Simulation summary

Crystal & Symmetry & System & experiment & Theory & Remark & Result \\
\hline
TaHfInC & P-3m1 & - & - & MS-PBEl & - & density of states N(E) averaged over approximately E$_{F}$ ± 0.2 eV 0.260 states/eV per atom \\
Al$_{5}$Y intermetallic & P4/mmm & - & - & BEEF-vdW & - & volume per atom 19.1 Å³/atom \\
Pd3InC & Pm-3m & - & - & SevenNet-l3i5 (machine-learned potential) & - & lowest zone-centre optic mode frequency (negative when imaginary) 25.35 1/cm \\
YTiB4 (yttrium titanium boride) & #191 & - & - & PET-OMat-S (machine-learned potential) & - & volume per atom 10.2 Å³/atom \\
GaAl$_{2}$BP$_{4}$ & P3m1 & +1% biaxial strain in the (0001) plane & - & HSE06 hybrid DFT & - & theoretical direct gap E$_{g}$,dir 1.477 eV \\
Ta$_{2}$MoCo intermetallic & P4/mmm & - & - & PET-OMat-S (machine-learned potential) & - & lowest zone-centre optic mode frequency (negative when imaginary) 82.32 1/cm \\
magnesium vanadium oxide (MgV$_{2}$O$_{6}$) & C2/m & - & - & RS-DDH & - & theoretical band gap 5.03 eV \\
manganese silicide (Mn$_{3}$Si) & Pm-3n & - & - & PET-OMat-S (machine-learned potential) & without LO-TO splitting & top zone-centre optical mode 389 1/cm \\
LaAu$_{2}$ZnGa$_{2}$ intermetallic & P-3m1 & - & - & DFT (PBEsol) & - & basal-plane resistivity scaling figure of merit (ρ$_{0λ}$) 11.63 10⁻¹⁶ Ω m²; c-axis resistivity scaling figure of merit (ρ$_{0λ}$) 17.41 10⁻¹⁶ Ω m²; ν$_{VRH}$ 0.370; longitudinal wave speed c$_{L}$ in a polycrystal 3.573 km s⁻¹; speed of sound (shear waves, polycrystal) 1.623 km s⁻¹; θ$_{D}$^el 202.5 K \\
Mg2Cd4TeSSe4 & #12 & - & - & AM05 & - & volume per atom 22.3 Å³/atom \\
In$_{7}$P$_{5}$As$_{2}$ & R3m & - & - & PET-OMat-S (machine-learned potential) & - & ΔE$_{f}$ -0.23 eV per atom \\
In$_{3}$Ga$_{5}$Se$_{5}$S$_{3}$ & P3m1 & at 4 GPa & - & PET-MAD-S 1.6+D3(BJ) (machine-learned potential) & - & volume per atom 22.8 Å³/atom \\
MgYCu4 & F-43m & - & - & r²SCAN+rVV10 & - & volume per atom 15.2 Å³/atom \\
V$_{2}$AlC MAX phase & - & +4.5% uniaxial strain along [1-100], other dimensions held & unstrained V2AlC (MAX phase, P63/mmc): band gap 0 eV (a metal, no gap) & DFT (PBEsol) & - & theoretical band gap 0.00 eV \\
Al2Cu & C2/c & - & Al2Cu (Al2Cu type, I4/mcm): band gap 0 eV (a metal, no gap) & HSE12 & - & theoretical band gap 0.00 eV \\
GaAl3P3As & Pmm2 & - & - & PET-OMAD-S (machine-learned potential) & - & ΔE$_{f}$ -0.49 eV per atom \\
MgZn$_{2}$Al$_{3}$ intermetallic & P2/m & - & - & r2SCAN meta-GGA & - & density of states N(E) averaged over approximately E$_{F}$ ± 0.4 eV 0.319 states/eV per atom \\
rubidium lithium titanium fluoride (RbLiTiF$_{6}$) & P312 & - & - & DFT (PBEsol) & - & lowest zone-centre optic mode frequency (negative when imaginary) 62.68 1/cm; direction-averaged optical dielectric constant 2.130; long-wavelength index of refraction (isotropic average) 1.460; birefringence Δn (n$_{e}$ − n$_{o}$) -0.020 \\
YRh$_{2}$Zn$_{3}$ intermetallic & P6/mmm & - & - & r²SCAN+rVV10 & - & density of states N(E) averaged over approximately E$_{F}$ ± 0.2 eV 0.507 states/eV per atom \\
IBr & P2$_{1}$/c & - & IBr (Cmc21): formation enthalpy -2.5 kcal/mol (298 K) & r²SCAN+D3(BJ) & doubtful: it relaxed to a cell whose proportions differ from the given one's by over 8% & ΔE$_{f}$ -0.39 eV per atom \\
Ag2SbAlS4 & #82 & - & - & BEEF-vdW & without LO-TO splitting & top zone-centre optical mode 387 1/cm \\
InAl$_{3}$AsSb$_{3}$ & Amm2 & - & - & PET-OMat-S (machine-learned potential) & - & lowest zone-centre optic mode frequency (negative when imaginary) 42.90 1/cm \\
CsCaCO$_{3}$F & P-6m2 & - & - & HSE06 hybrid DFT & - & theoretical direct gap E$_{g}$,dir 6.119 eV \\
In$_{3}$Ga$_{3}$NAs$_{5}$ & Pmm2 & - & - & PET-OMAD-S (machine-learned potential) & without LO-TO splitting & top zone-centre optical mode 490 1/cm \\
tungsten hydride (WH) & P6$_{3}$/mmc & -1.5% biaxial strain in the (0001) plane & - & DFT (PBEsol) & - & lowest zone-centre optic mode frequency (negative when imaginary) 147.5 1/cm \\
strontium hafnium lead oxide (Sr$_{4}$HfPbO$_{8}$) & P2/m & - & - & DFT (PBEsol) & - & harmonic mean of the directional hole effective masses 2.314 mₑ; Voigt–Reuss–Hill shear modulus 54.04 GPa; polycrystalline Young's modulus (Hill) 139.5 GPa; highest zone-center phonon frequency of the computed cell 617.2 1/cm; energy relative to the composition-weighted average of Sr$_{2}$HfO$_{4}$ and Sr$_{2}$PbO$_{4}$ in their Pbam forms 5.640 meV atom⁻¹; ν$_{VRH}$ 0.290 \\
ordered In$_{0.2}$Al$_{0.8}$P & Imm2 & +2.25% shear strain between [100] and [001] & - & r2SCAN meta-GGA & - & theoretical band gap 1.74 eV \\
In3BN2P2 & Pm & - & - & r2SCAN meta-GGA & - & crystal density 5.485 g/cm³; average nearest-neighbor distance 1.988 Å; unit-cell parameter a 5.886 Å; b 3.556 Å; c-axis length 6.440 Å; conventional unit cell angle β 90.27 ° \\
Ca$_{2}$OS & R-3m & - & - & HSEsol & - & theoretical band gap 3.19 eV \\
MgIn$_{2}$SeS$_{3}$ & P1 & +2.4% uniaxial strain along [100] & - & SevenNet-0 (machine-learned potential) & - & volume per atom 27.3 Å³/atom \\
ordered Ta$_{2}$Mo$_{0.5}$W$_{0.5}$ & Cmmm & - & - & EAM (force field) & - & Voigt–Reuss–Hill shear modulus 84.98 GPa; polycrystalline Young's modulus (Hill) 225.7 GPa; highest zone-center phonon frequency of the computed cell 205.0 1/cm; energy relative to the composition-weighted average of Ta$_{5}$W and Mo$_{5}$W in their Cmmm forms -29.71 meV atom⁻¹; ν$_{VRH}$ 0.328; longitudinal wave speed c$_{L}$ in a polycrystal 4.527 km s⁻¹ \\
NiAuCu$_{2}$Sn$_{8}$ intermetallic & I4/mmm & - & - & DFT-LDA & - & density of states N(E) averaged over approximately E$_{F}$ ± 0.4 eV 0.446 states/eV per atom \\